crystal & system & theory & remark & result \\
\hline
gaseous CoCl2(C2H4) & name: dichloro(ethylene)cobalt & ωB97M-V//ωB97X-D3(BJ) & not checked against measurements; a ground state's spin is unsure & IP_ad 9.56 eV \\
Si(SiH$_{3}$)(SnH$_{3}$)(OH)-SiH$_{3}$/F⁻ etch reaction (SiGeSn cluster model, Si-Si bond breaking, aqueous) & 3 further explicit waters, etchant at 1 mol/L, associative path & ωB97M-V/C-PCM//B3LYP-D4 & this method missed its lab check; the change with temperature is unreliable & log10 of the per-bond transition state theory rate in s⁻¹ at 80 °C in 1 M etchant 2.1 \\
tungsten (110) surface with a quarter of its top-layer atoms replaced by tantalum & - & r²SCAN+rVV10 & the added element's arrangement is assumed & d-band center position of Ta in the first atomic layer, with E$_{F}$ as zero 0.87 eV; d-band center position of W in the first atomic layer, with E$_{F}$ as zero 0.09 eV \\
amorphous oxide of In and Zn in the atomic ratio 1:1 & O atom (neighbours Zn at 1.89 Å (which has 4 O), Zn at 1.90 Å (4 O), In at 2.04 Å (4 O); 3.15 Å from the defect) at an O vacancy (charge +1; the missing O was bonded to 1 In and 3 Zn; nearest metals In at 1.8 Å, Zn at 1.9 Å, Zn at 2.2 Å, Zn at 2.6 Å and Zn at 3.3 Å) & r2SCAN & a learned potential made the glass; it may ionize in a larger cell; this form is never the stable one in HSE06 & N$_{s}$↑ − N$_{s}$↓ in the atom's PAW sphere 0.003 electrons; p spin population ρ$_{p}$ inside the atom's PAW sphere 0.046 electrons \\
bare TiN(100) & reaction MoCl5 → MoCl4* + Cl* at a full inhibitor layer of butanethiol (bound by BuSH → C4H9S* + ½ H2; 5.6 per nm²), less one molecule per cell,, 1.78 nm² cell & rev-vdW-DF2//r²SCAN+rVV10 & not checked against measurements; other bonds change too; the inhibitors move aside, over an unknown barrier; the reference layer relaxed to a lower form & energy change of reaction from isolated reactants to adsorbed products -2.22 eV \\
ligand-exchange intermediate for MoO$_{2}$I$_{2}$(g) + BH$_{3}$(g) → MoH(O)$_{2}$I(g) + BH$_{2}$I(g) & singlet, with both the old and the new bonds & PBE0-D3(BJ)//ωB97X-D3(BJ) & not checked against measurements & ΔH(298 K) relative to separated reactants -67.0 kJ/mol \\
gaseous SiF3(NEt2) & name: (diethylamino)trifluorosilane & binary-encounter-Bethe (BEB) theory on Hartree-Fock orbitals with an ωB97M-V threshold & not checked against measurements & total electron-impact ionization cross section at 10 eV 0.0962 Å²; total electron-impact ionization cross section at 12 eV 0.361 Å²; total electron-impact ionization cross section at 15 eV 1.00 Å²; total electron-impact ionization cross section at 20 eV 3.63 Å²; total electron-impact ionization cross section at 30 eV 9.07 Å²; total electron-impact ionization cross section at 50 eV 14.5 Å² \\
Al(N(CH3)2)3Cl adsorbed on Al/Ir-terminated IrAl(110) & - & rev-vdW-DF2 & - & minimum Al(ads)-Al(surf) bond distance 3.08 Å; shortest N–Al bond length between adsorbate and surface 2.06 Å; shortest N–Ir bond length between adsorbate and surface 2.32 Å; longest intra-adsorbate Al-N bond length 1.94 Å; internal C-N bond length of the adsorbate 1.49 Å; internal Al-Cl bond length of the adsorbate 2.17 Å \\
glassy AlOF & reaction Al* + F* + SiBr4(g) → AlBr* + SiFBr3(g) at a top Al atom (originally bonded to 4 F and 2 O), in a rebuilt form of the surface, 1.39 nm² cell & RPBE//r²SCAN+rVV10 & not checked against measurements; one site of one small amorphous model & ΔE of ligand uptake 0.03 eV \\
freestanding (111)-oriented monoclinic HfO$_{2}$ (P21/c) thin film with a thickness of 5 cation layers & with 2 × (O replaced by 2 F) on each face per 49 Å² cell & r²SCAN+rVV10 & not checked against measurements & longitudinal surface stress along the 7.26 Å edge of the surface cell (negative if compressive) 2.29 N/m; surface stress σ$_{s}$ perpendicular to the 7.26 Å cell vector (negative if compressive) 1.61 N/m; absolute shear surface stress along the 7.26 Å lattice vector 0.17 N/m \\
α-PbO2-type TiO2 with 1 Pb for Ti and 2 F for O in 8 formula units & lowest arrangement found, stress-free & PBEsol & the same calculation in r2SCAN+rVV10 missed its lab check; the α-PbO2-type cell is partly reconstructed; functionals give different forms of the α-PbO2-type cell; these methods wrongly put other TiO2 phases below rutile; the α-PbO2-type cell's phonons weren't tested & energy with the rutile phase taken as zero 29.2 meV per formula unit \\
substrate-free ZrO$_{2}$ film 12 cation layers thick, cut parallel to the (011) plane of the non-polar Pbcn crystal & indexed on a 5.0 × 5.6 × 5.2 Å cell, bare & LDA on r²SCAN+rVV10 geometries & not checked against measurements; the Pbcn crystal isn't quite a minimum; the film left that phase as it relaxed, and what it became depends on the search & surface excess energy per unit area relative to the parent crystal, averaged over both sides 1.224 J/m2; relative energy ΔE referenced to monoclinic P21/c bulk 442.7 meV per cation; absolute vacuum-level difference between the two surfaces 0.01 eV \\
Si(OH)$_{3}$-N(SiH$_{3}$)$_{2}$ + H$_{3}$PO$_{4}$ reaction in water (Si–N bond breaking, silicon nitride cluster model) & 3 further explicit waters, etchant at 1 mol/L, associative path & LC-ωPBE-D3(BJ)/SMD//B3LYP-D4 & this method missed its lab check; ωB97M-V's Si-N barriers are far below those from measured etch rates & Gibbs free energy of activation ΔG‡ at 25 °C for the greatest climb from the reactants or any previously reached minimum 75.2 kJ/mol; log10 of the per-bond transition state theory rate in s⁻¹ at 25 °C in 1 M etchant -0.4 \\
β-phase Si$_{3}$N$_{4}$(0001) with surface group densities of 6.0 nm⁻² (NH$_{2}$) and 6.0 nm⁻² (NH) & reaction N-SiCl3* + NH3 → N-SiCl2(NH2)* + HCl (co-reactant's ligand exchange; following N-H* + SiCl4 → N-SiCl3* + HCl; the grafted Si is bonded to one NH of the surface), 1.50 nm² cell & RPBE//r²SCAN+rVV10 & not checked against measurements & binding energy before reaction (negative if bound) 0.24 eV; E(separated products) − E(separated reactants) 0.28 eV; reaction energy ΔE, separated reactants → adsorbed products (before desorption) -0.33 eV; desorption energy of the volatile product 0.61 eV \\
perovskite GdScO3 & (001) film at -3% biaxial strain, space group P21/m, pseudocubic axes a ≤ b, single domain at 0 K and fixed strain & LDA & not checked against measurements & average total (electronic + ionic) dielectric constant 25.8; static dielectric constant ε$_{s}$ normal to the film plane 30.4; static κ along the a axis 19.0; static ε$_{r}$ along b 28.2; static k value in the c direction 30.3 \\
gas-phase reaction SnBr4 + NH3 → SnBr3(NH2) + HBr & - & CCSD(T)//PBE0-D3(BJ) & not checked against measurements & reaction enthalpy ΔH$_{r}$ at T = 298 K 82.5 kJ/mol \\
wurtzite-type AlN doped with hafnium on 4.17% of the cation sites and carbon on 4.17% of the anion sites & stress-free, one quasi-random Al46Hf2C2N46 cell, single domain & PBEsol & the same calculation in r2SCAN+rVV10 missed its lab check & piezoelectric coefficient d$_{33}$ 8.5 pm/V; piezoelectric coefficient d$_{31}$ -3.3 pm/V; piezoelectric coefficient d$_{15}$ -2.7 pm/V; thin-film piezoelectric coefficient d33,f along c, substrate-clamped 6.35 pm/V \\
*AlCl → *Al + *Cl on the mixed Al/Sc-terminated Al$_{3}$Sc(111) surface & - & rev-vdW-DF2 & - & breaking Al-Cl bond distance at the TS 2.91 Å; magnitude of the imaginary vibrational wavenumber at the saddle point, slab kept rigid 70 cm-1; net Bader charge on the adsorbate in the activated complex -0.47 e; ΔE$_{ZPE}$‡ for the forward reaction -0.02 eV \\
Si-terminated bare CoSi$_{2}$(111) surface (outermost trilayer Si-Co-Si) & W atom (in Cl2W; bonded to 2 Cl, and to 4 Si and 3 Co of the surface) of reacted WCl5 (split into Cl2W (on Co and Si), 2 × Cl (on Si) and Cl (on Co and Si)), coverage 0.91 per nm² & r²SCAN ΔSCF on r²SCAN+rVV10 geometries & not checked against measurements; other products may be lower; less sure for a transition metal in a compound & E$_{B}$(W 4f7/2) + Φ(adsorbate-free surface) − E$_{B}$(W 4f7/2 of W bonded to 6 F in gas-phase WF$_{6}$) -9.13 eV; initial-state component of the W 4f7/2 XPS chemical shift with respect to W coordinated by 6 F in gaseous WF$_{6}$, after addition of the adsorbate-free substrate's work function -4.81 eV; relaxation contribution to the W 4f7/2 chemical shift relative to W bonded to 6 F in the free WF$_{6}$ molecule, after addition of the adsorbate-free substrate's work function -4.32 eV \\
clean (110) surface of molybdenum & reaction MoCp2H2 → C10H11Mo* + H* (by C-H scission; MoCp2H2 = bis(cyclopentadienyl)dihydridomolybdenum) at a full inhibitor layer of butanethiol (bound by BuSH → C4H9S* + ½ H2; 5.9 per nm²), 1.54 nm² cell, gas at 10 Pa & transition-state theory on optB88-vdW//r²SCAN+rVV10 & not checked against measurements; a structure isn't fully relaxed; from a constrained structure, not a true saddle; the final products' energy is unknown; the inhibitors move aside, over an unknown barrier; with estimated vibrations & log10(r$_{net}$ / s⁻¹) per site at 150 °C, competing reactions neglected -58.0; log10(r$_{net}$ / s⁻¹) per site at 250 °C, competing reactions neglected -47.2; log10(r$_{net}$ / s⁻¹) per site at 350 °C, competing reactions neglected -39.8 \\
gas-phase reaction AlMe2(NMe2) → AlMe2 + NMe2 & - & a collision-limit estimate on ωB97M-V//PBE0-D3(BJ) & not checked against measurements & log10 of the upper limit to the high-pressure-limit rate constant (s⁻¹) at 200 °C -25.1; log10 of the upper limit to the high-pressure-limit rate constant (s⁻¹) at 300 °C -17.3; log10 of the upper limit to the high-pressure-limit rate constant (s⁻¹) at 400 °C -11.9 \\
bare Cu(111) & (cyclopentadienyl)tris(dimethylamido)hafnium adsorbed on a full inhibitor layer of 1-hexyne (bound by BuCCH → C6H9* + ½ H2; 6.1 per nm²), 1.48 nm² cell & transition-state theory on optB88-vdW//r²SCAN+rVV10 & not checked against measurements; with estimated vibrations & 150 °C rate constant for desorption as the intact molecule, as log10(k/s⁻¹) 12.6 \\
Ga$_{2}$O$_{3}$ in the amorphous phase & O atom (bonded to 3 Ga; 2.99 Å from the defect) at an O vacancy holding one H (charge +1; as H on metal; the missing O was bonded to 4 Ga; nearest metals Ga at 1.8 Å, Ga at 2.1 Å, Ga at 2.2 Å, Ga at 2.3 Å and Ga at 3.4 Å) & r2SCAN & not checked against measurements; a learned potential made the glass; without the cell's charged background, about 0.2 eV higher per unit of positive charge; with the core hole its sign may differ & initial-state ΔBE(O 1s) vs. the O mean in the defect-free film 0.41 eV; O 1s BE shift (initial state only, same atom, defective minus pristine) 0.00 eV \\
amorphous SiO$_{2}$ with 4.1 OH groups/nm² & N atom (in C6H16NSi; bonded to 2 C and Si; accepting an H bond from O) of reacted SiH3(NiPr2) (split into C6H16NSi (on O) and H (on Si)), coverage 0.69 per nm² & r²SCAN+rVV10 & one small patch, and a learned potential made the glass; the surface is metastable, as it has a lower form; other products may be lower & shortest N–C bond 1.49 Å; longest N–C bond length 1.50 Å; N-Si bond distance 1.74 Å; H···A hydrogen-bond length (accepted from O) 1.76 Å; Δz above the uppermost heavy atom of the adsorbate-free surface 0.9 Å \\